DFT results

We ran r2SCAN meta-GGA on ZnIn₂SnO₆ in #146 and found that its hole mass (harmonic mean over directions) is 2.038 m_e.